Formula, Symmetry, System, Functional, Remark, Result
elemental silver (Ag), -, "(0001)-oriented film, ca. 7 Å thick, outermost silver exchanged for indium", DFT-PBE, doubtful, electronic DOS in a window of about ±0.2 eV centered on the Fermi energy 0.297 states/eV per atom
TaWMo2, Fm-3m, "(110) surface, 9.1 Å thick", DFT-PBE, -, electronic DOS in a window of about ±0.2 eV centered on the Fermi energy 0.752 states/eV per atom
NiAuSn2, P-3m1, "(11-20) surface, 4.2 Å thick", DFT-PBE, -, electronic DOS in a window of about ±0.2 eV centered on the Fermi energy 0.433 states/eV per atom
tetragonal tungsten disilicide, I4/mmm, "(001) surface, 7.8 Å thick", DFT-PBEsol, -, electronic DOS in a window of about ±0.2 eV centered on the Fermi energy 0.612 states/eV per atom
W2AlN, P63/mmc, "(10-10) surface, 7.4 Å thick", DFT-PBEsol, -, electronic DOS in a window of about ±0.2 eV centered on the Fermi energy 0.612 states/eV per atom
In3Cu5O4, P2, "(100) surface, 9.0 Å thick", DFT-r2SCAN, -, electronic DOS in a window of about ±0.2 eV centered on the Fermi energy 0.061 states/eV per atom
PtNiSi2, Pmc21, "(010) surface, 5.8 Å film", r2SCAN+SOC, doubtful, electronic DOS in a window of about ±0.2 eV centered on the Fermi energy 0.608 states/eV per atom
NiFe, -, "(110)-oriented film, slab thickness ca. 9 Å, Miller indices {100} referred to the underlying cubic lattice", DFT-PBE, -, electronic DOS in a window of about ±0.2 eV centered on the Fermi energy 0.860 states/eV per atom; largest atomic spin magnetic moment 2.939 μ_B
TiSeTe, P3m1, -, r2SCAN+rVV10, -, electronic DOS in a window of about ±0.2 eV centered on the Fermi energy 0.352 states/eV per atom; Fermi-surface average of vF 4.012 10⁵ m/s
ZrN, P63/mmc, "(10-10) surface, 5.5 Å film", DFT-PBE, doubtful, electronic DOS in a window of about ±0.2 eV centered on the Fermi energy 0.401 states/eV per atom
cobalt (Co), -, "(001)-oriented film, ca. 14 Å thick, outermost cobalt exchanged for iron", DFT-PBE, -, electronic DOS in a window of about ±0.2 eV centered on the Fermi energy 1.159 states/eV per atom; spin polarization around the Fermi energy -69.25 %; largest atomic spin magnetic moment 2.683 μ_B
Ni3Fe, -, "(111)-oriented film, ca. 8 Å thick, outermost nickel exchanged for platinum", DFT-PBE, -, electronic DOS in a window of about ±0.2 eV centered on the Fermi energy 0.764 states/eV per atom; spin polarization around the Fermi energy -56.92 %; largest atomic spin magnetic moment 2.914 μ_B